Calculations on Tl2GeCl5Br (I4mm, no. 107) with GGA-PBEsol yield an electron effective mass m* of 0.38 m_e. With v2-sregTM, we obtain for Zn3Al2Se6 (R3, no. 146) an electron effective mass m* of 0.17 m_e. With GGA-PBEsol, we obtain for Cd3Mg2S4Te (R3m) an electron effective mass m* of 0.15 m_e. Calculations on Tl2ZrCl4I2 (C2/m, no. 12) with GGA-PBEsol yield an electron effective mass m* of 1.51 m_e. With r²SCAN, we obtain for ordered Cd0.5Hg0.25Zn0.25Se0.25S0.75 (Pmm2, no. 25) an electron effective mass m* of 0.11 m_e. With GGA-PBEsol, we obtain for Y3O4I (P4/mmm, no. 123) an electron effective mass m* of 0.92 m_e. With r²SCAN, we obtain for ScPdAs (F-43m) (remark: doubtful: two programs disagree under PBEsol) an electron effective mass m* of 1.11 m_e. With r²SCAN, we obtain for BeCd2Hg2Se5 (I-4m2, no. 119) an electron effective mass m* of 0.06 m_e. Calculations on Ti3Pt3Ge2Si (P3m1) with r²SCAN yield an electron effective mass m* of 0.57 m_e. Calculations on ordered Sn0.5Ge0.25Si0.25O2 (Cmmm, no. 65) with TASK yield an electron effective mass m* of 0.29 m_e. Calculations on ordered MgGe0.5Si0.5N2 (I-4, no. 82) with GGA-PBEsol yield an electron effective mass m* of 0.35 m_e. With LDA, we obtain for Sn2NiF6 (P-3) an electron effective mass m* of 2.99 m_e. Calculations on Cs2LaBiS4 (P2/m, no. 10) with GGA-PBEsol yield an electron effective mass m* of 0.38 m_e. With GAM, we obtain for BaAu2SnTe4 (I222) (remark: doubtful: it relaxed to a cell whose proportions differ from the given one's by over 8%) an electron effective mass m* of 0.40 m_e. With GGA-PBEsol, we obtain for YScIn2N4 (R3m, no. 160) an electron effective mass m* of 0.38 m_e. With GGA-PBEsol, we obtain for LaAlGa2O6 (R-3) an electron effective mass m* of 0.41 m_e. With rev-vdW-DF2, we obtain for PbGe2Te3 (Cm) an electron effective mass m* of 0.16 m_e. Calculations on K2ScH5 (P4/mmm, no. 123) with LDA (VWN) (remark: doubtful) yield an electron effective mass m* of 1.03 m_e. Calculations on AlSiS3 (P-31m, no. 162) with r²SCAN+D3(BJ) yield an electron effective mass m* of 0.43 m_e. With GGA-PBEsol, we obtain for NaGaSi (P6_3/mmc, no. 194) (remark: doubtful: the gap is so narrow that the bands may be inverted) an electron effective mass m* of 0.32 m_e. With r²SCAN, we obtain for CsTaO3 (Cmmm) an electron effective mass m* of 0.50 m_e. Calculations on LuCaPO (R-3m) with TASK yield an electron effective mass m* of 1.61 m_e. With r²SCAN+D3(BJ), we obtain for KOsF6 (R-3m, no. 166) an electron effective mass m* of 5.03 m_e. Calculations on Na2CdBr4 (Cmmm, no. 65) with PBEsol+D3(BJ) yield an electron effective mass m* of 0.33 m_e. Calculations on ordered Cd0.4Zn0.6S0.6Te0.4 (R3m, no. 160) with HSE yield an electron effective mass m* of 0.16 m_e. Calculations on Rb2GaScO4 (P2/m, no. 10) with vdW-DF3-opt1 yield an electron effective mass m* of 0.34 m_e. Calculations on RbAlSi (P6_3/mmc, no. 194) with PBEsol+SOC (remark: doubtful: the gap is so narrow that the bands may be inverted) yield an electron effective mass m* of 0.23 m_e. With TASK, we obtain for ordered AgZnAl0.5In0.5Se3 (P1, no. 1) an electron effective mass m* of 0.18 m_e. With SOGGA11, we obtain for AlNbO4 (F-43m, no. 216) an electron effective mass m* of 0.76 m_e. With r²SCAN, we obtain for AgInSe2O8 (C2/m) an electron effective mass m* of 0.41 m_e. Calculations on Na5H4Cl (Immm) with HSE (remark: doubtful) yield an electron effective mass m* of 0.55 m_e. With SCAN+rVV10, we obtain for Cs2AuI (Fm-3m, no. 225) an electron effective mass m* of 0.38 m_e.